At the MACE-MPA-0 (machine-learned potential) level, PbMgSSe (P4/mmm) shows a cell volume per atom of 24.8 A^3/atom.